DFT results

| Formula | Symmetry | System | Method | Substitutional energy [eV] |
|---|---|---|---|---|
| MgYRh | #157 | Zr at the Y position (Zr$_{\mathrm{Y}}$), 1-in-9 replacement | r2SCAN | 0.55 |